Simulation summary

crystal; system; theory; remark; result
amorphous phase of In-Ga-Zn-O with 2:3:1 cation stoichiometry; O atom (of those within 4 Å) whose 1s level changes most at an O vacancy (charge +2); r2SCAN with a full core hole; "such values missed their lab check; a learned potential made the glass; some sites include a lasting rearrangement of the glass"; "centroid of the O K-edge X-ray absorption spectrum from 528 to 548 eV, broadened by 1 eV, aligned to the experimental peak of ZnO and averaged over the 8 O sites coordinated by 2 In and 1 Ga 538.48 eV; E_centroid (O K-edge XAS, 528–548 eV, 1 eV broadening, calibrated to expt. ZnO peak, avg. of the 5 sites bonded to 2 In + 1 Ga + 1 Zn) 538.16 eV; centroid of the O K-edge X-ray absorption spectrum from 528 to 548 eV, broadened by 1 eV, aligned to the experimental peak of ZnO and averaged over the 7 O sites coordinated by 1 In and 2 Ga 538.56 eV; E_centroid (O K-edge XAS, 528–548 eV, 1 eV broadening, calibrated to expt. ZnO peak, avg. of the 4 sites bonded to 1 In + 2 Ga + 1 Zn) 538.62 eV; chemical shift of the O K-edge NEXAFS onset from the same atom's defect-free value, mean across 36 sites -0.03 eV; change in onset energy of an atom's O K-edge absorption on introducing the defect, lowest of 36 sites -1.39 eV"
amorphous phase of In-Ga-Zn-O with 10:1:1 cation stoichiometry; O atom (of those within 4 Å) whose 1s level changes most at an O vacancy (charge +2); r2SCAN with half a core hole; "such values missed their lab check; a learned potential made the glass; some sites aren't minima in HSE06; some sites include a lasting rearrangement of the glass"; "E_centroid (O K-edge XAS, 528–548 eV, 1 eV broadening, calibrated to expt. ZnO peak, avg. of the 3 sites bonded to 2 In + 1 Ga + 1 Zn) 538.49 eV; O K-edge XAS centroid (528–548 eV, 1 eV broadening, calibrated to the measured ZnO peak, averaged over the 6 O sites bonded to 3 In) 538.44 eV; centroid of the O K-edge X-ray absorption spectrum from 528 to 548 eV, broadened by 1 eV, aligned to the experimental peak of ZnO and averaged over the 8 O sites coordinated by 3 In and 1 Zn 538.12 eV; O K-edge XAS centroid (528–548 eV, 1 eV broadening, calibrated to the measured ZnO peak, averaged over the 10 O sites bonded to 4 In) 538.15 eV; chemical shift of the O K-edge NEXAFS onset from the same atom's defect-free value, mean across 33 sites -0.24 eV; change in onset energy of an atom's O K-edge absorption on introducing the defect, lowest of 33 sites -1.08 eV"
amorphous InGaZnO4 (cooled at 3 K/ps); O atom (of those within 4 Å) whose 1s level changes most at an O vacancy (charge +2); r2SCAN with half a core hole; "such values missed their lab check; a learned potential made the glass; some sites aren't minima in HSE06; some sites include a lasting rearrangement of the glass"; "O K-edge absorption centroid (528–548 eV, 1 eV broadening, calibrated to the measured ZnO peak, maximum over 38 sites) 539.43 eV; site-to-site variation (1σ) in the O K-edge XAS centroid energy across 38 sites 0.37 eV; centroid of the O K-edge X-ray absorption spectrum from 528 to 548 eV, broadened by 1 eV, aligned to the experimental peak of ZnO and averaged over the 4 O sites coordinated by 2 In and 2 Ga 539.00 eV; E_centroid (O K-edge XAS, 528–548 eV, 1 eV broadening, calibrated to expt. ZnO peak, avg. of the 5 sites bonded to 2 In + 1 Ga + 1 Zn) 538.55 eV; O K-edge XAS centroid (528–548 eV, 1 eV broadening, calibrated to the measured ZnO peak, averaged over the 3 O sites bonded to 3 In) 538.13 eV; E_centroid (O K-edge XAS, 528–548 eV, 1 eV broadening, calibrated to expt. ZnO peak, avg. of the 3 sites bonded to 1 In + 2 Ga + 1 Zn) 538.91 eV"
amorphous In-Ga-Zn oxide (In:Ga:Zn = 1:3:6); O atom (of those within 4 Å) whose 1s level changes most at an O vacancy (charge +2); r2SCAN with half a core hole; "such values missed their lab check; a learned potential made the glass; some sites aren't minima in HSE06; most sites include a lasting rearrangement of the glass"; "O K-edge XAS centroid (528–548 eV, 1 eV broadening, calibrated to the measured ZnO peak, averaged over 37 sites) 538.85 eV; centroid energy Ec of the O K-edge X-ray absorption spectrum (integration window 528–548 eV, 1 eV broadening, measured ZnO peak as energy calibrant, smallest value for 37 sites) 538.35 eV; O K-edge absorption centroid (528–548 eV, 1 eV broadening, calibrated to the measured ZnO peak, maximum over 37 sites) 539.54 eV; site-to-site variation (1σ) in the O K-edge XAS centroid energy across 37 sites 0.26 eV; centroid of the O K-edge X-ray absorption spectrum from 528 to 548 eV, broadened by 1 eV, aligned to the experimental peak of ZnO and averaged over the 4 O sites coordinated by 2 Ga and 1 Zn 539.19 eV; centroid of the O K-edge X-ray absorption spectrum from 528 to 548 eV, broadened by 1 eV, aligned to the experimental peak of ZnO and averaged over the 3 O sites coordinated by 2 Ga and 2 Zn 538.62 eV"